DFT results

Within r2SCAN with a full core hole, an O atom (neighbours Ga at 1.81 Å (which has 4 O), Zn at 2.03 Å (4 O), In at 2.12 Å (6 O)) in amorphous In-Ga-Zn oxide (In:Ga:Zn = 1:4:1) (defect-free, quenched sample 6, 1 eV broadening, energy scale calibrated to ZnO's measured peak) (remark: not checked against measurements; a learned potential made the glass) is found to have an O K-edge XAS peak cross-section (1st of 2 peaks) of 1.13 Mb and an O K-edge XAS peak cross-section (peak 2 of 2) of 0.74 Mb. An O atom (neighbours Ga at 1.85 Å (which has 4 O), Ga at 1.89 Å (4 O), Ga at 2.05 Å (5 O); 2.8 Å from the defect) at an O vacancy (charge +2; the missing O was bonded to 1 In and 2 Ga; nearest metals In at 2.1 Å, Ga at 2.2 Å, Ga at 2.4 Å, Ga at 3.0 Å and Ga at 3.7 Å) in amorphous indium-gallium oxide (1:2 In:Ga) (convolved with a 1 eV broadening function, energies calibrated on the observed peak of ZnO) was studied in LAK with a full core hole on r2SCAN geometries (remark: not checked against measurements; a learned potential made the glass; includes a lasting rearrangement of the glass), where its O K-edge XAS peak cross-section (1st of 4 peaks) equals 1.05 Mb, its O K-edge XAS peak cross-section (peak 2 of 4) equals 0.58 Mb, its O K-edge XAS peak height (absolute cross section, 3rd of 4 peaks) equals 0.53 Mb and its photoabsorption cross-section σ at O K-edge peak 4 of 4 equals 0.46 Mb. Within LAK with a full core hole on r2SCAN geometries, an O atom (neighbours In at 2.06 Å (which has 5 O), In at 2.10 Å (5 O), In at 2.18 Å (5 O)) in amorphous In-Zn oxide (In:Zn = 5:1) (defect-free, quenched sample 2, 1 eV broadening, energy scale calibrated to ZnO's measured peak) (remark: not checked against measurements; a learned potential made the glass) is found to have an O K-edge XAS peak cross-section (1st of 4 peaks) of 0.85 Mb, an O K-edge XAS peak cross-section (peak 2 of 4) of 0.72 Mb, an O K-edge XAS peak height (absolute cross section, 3rd of 4 peaks) of 0.50 Mb and a photoabsorption cross-section σ at O K-edge peak 4 of 4 of 0.43 Mb. The mean spectrum of 8 random O atoms in amorphous In-Ga-Zn oxide (In:Ga:Zn = 5:1:6) (defect-free, quenched sample 6, 1 eV broadening, energy scale calibrated to ZnO's measured peak) was studied in LAK with a full core hole on r2SCAN geometries (remark: not checked against measurements; a learned potential made the glass), where its O K-edge peak absorption cross section (single peak) equals 0.90 Mb.